First-principles data

We ran PBE0-D3(BJ)/SMD//B3LYP-D4 on the HO$_{2}$⁻-mediated cleavage of the Si-N bond of the silicon nitride cluster model Si(NH$_{2}$)(OH)$_{2}$-NHSiH$_{3}$ in water, the O-O bond of HO$_{2}$⁻ staying intact (3 additional explicit water molecules, 1 M etchant, associative pathway, not the lowest path found) (remark: this method missed its lab check; ωB97M-V's Si-N barriers are far below those from measured etch rates) and found that its maximum Gibbs energy rise from the reactants or any minimum to a later transition state at 25 °C is 54.1 kJ mol⁻¹. When Zr-O bond breaking by OH⁻(aq) in ZrO$_{2}$ modeled as a Zr(OH)$_{3}$-OZr(OH)$_{3}$ cluster (2 extra explicit H2O, [etchant] = 1 M, hydrolysis pathway) is calculated with ωB97M-V/SMD//B3LYP-D4 (remark: this method missed its lab check; the metal has fewer neighbors than in many solids, so may react far more easily than its film; the metal may hold too few waters; ωB97M-V's barriers on metals are below measured ones; forms with a further bridge, which can be much lower, were left out), the maximum Gibbs energy rise from the reactants or any minimum to a later transition state at 25 °C is 47.6 kJ mol⁻¹ and the decadic logarithm of the Eyring–Polanyi rate per bond in s⁻¹ at 25 °C with etchant at 1 mol dm⁻³ is 4.5. When the aqueous cleavage of the Si-O bond of Si(CH3)(OH)2-OSi(OH)3 (a cluster model of a low-k organosilicate) by H3PO4 with H3O⁺ (3 further explicit waters, etchant at 1 mol/L, its parts already together, associative path) is calculated with PBE0-D3(BJ)/SMD//B3LYP-D4 (remark: this method missed its lab check), the maximum Gibbs energy rise from the reactants or any minimum to a later transition state at 25 °C is 81.7 kJ mol⁻¹ and the per-bond log10 TST rate (rate in s⁻¹) for 1 M preassociated etchant at T = 25 °C is -1.5. When the aqueous cleavage of the Si-Si bond of SiH(OSiH3)(SiH3)-SiH3 (a cluster model of silicon's native oxide) by HF2⁻ with NH4⁺ (3 further explicit waters, etchant at 1 mol/L, its parts already together, associative path) is calculated with r2SCAN-D4/SMD//B3LYP-D4 (remark: this method missed its lab check; B3LYP-D4 and ωB97M-V disagree, so the saddle may be misplaced), the maximum Gibbs energy rise from the reactants or any minimum to a later transition state at 25 °C is 82.9 kJ mol⁻¹ and the per-bond log10 TST rate (rate in s⁻¹) for 1 M preassociated etchant at T = 25 °C is -1.7. We ran ωB97M-V/SMD//B3LYP-D4 on the wet-etch reaction in which aqueous HF$_{2}$⁻ breaks the Ge-Ge bond of germanium modeled as a Ge(OH)$_{2}$F-GeH$_{3}$ cluster (3 extra explicit H2O, [etchant] = 1 M, associative pathway) (remark: this method missed its lab check; B3LYP-D4 and ωB97M-V disagree, so the saddle may be misplaced; ωB97M-V's barriers for Ge and SiGe are far above those from measured etch rates) and found that its maximum Gibbs energy rise from the reactants or any minimum to a later transition state at 25 °C is 132.4 kJ mol⁻¹, its decadic logarithm of the Eyring–Polanyi rate per bond in s⁻¹ at 25 °C with etchant at 1 mol dm⁻³ is -10.4 and its log_10 of the second-order transition-state theory rate constant per bond in M⁻¹ s⁻¹ (25 °C, dilute limit) is -10.4. We ran r2SCAN-D4/SMD//B3LYP-D4 on the water-phase oxidation of Ge-H in the SiGe model cluster GeH(SiH$_{3}$)$_{2}$-H by H$_{2}$O$_{2}$ with NH$_{3}$ (one-step oxidation by 1 molar preassociated etchant with 3 added explicit waters) (remark: this method missed its lab check; B3LYP-D4 and ωB97M-V disagree, so the saddle may be misplaced; ωB97M-V's barriers for Ge and SiGe are far above those from measured etch rates) and found that its maximum Gibbs energy rise from the reactants or any minimum to a later transition state at 25 °C is 99.0 kJ mol⁻¹ and its per-bond log10 TST rate (rate in s⁻¹) for 1 M preassociated etchant at T = 25 °C is -4.6. We ran LC-ωPBE-D3(BJ)/SMD//B3LYP-D4 on Si(C$_{2}$H$_{5}$)(CH$_{3}$)$_{2}$-OSiH$_{3}$ (cluster model of a silylated oxide or low-k film) undergoing Si-O bond cleavage by HF in water (3 extra explicit H2O, [etchant] = 1 M, direct route, no adduct) (remark: this method missed its lab check) and found that its maximum Gibbs energy rise from the reactants or any minimum to a later transition state at 25 °C is 109.3 kJ mol⁻¹ and its decadic logarithm of the Eyring–Polanyi rate per bond in s⁻¹ at 25 °C with etchant at 1 mol dm⁻³ is -6.4. We ran r2SCAN-D4/SMD//B3LYP-D4 on the Si–Ge bond oxidation reaction between SiH(GeH$_{3}$)$_{2}$-GeH$_{3}$ (cluster representation of SiGe) and the aqueous H$_{2}$O$_{2}$/HCl system (one-step oxidation by 1 molar preassociated etchant with 3 added explicit waters) (remark: this method missed its lab check; another saddle is lower in this method; ωB97M-V's barriers for Ge and SiGe are far above those from measured etch rates) and found that its maximum Gibbs energy rise from the reactants or any minimum to a later transition state at 25 °C is 108.4 kJ mol⁻¹ and its per-bond log10 TST rate (rate in s⁻¹) for 1 M preassociated etchant at T = 25 °C is -6.2.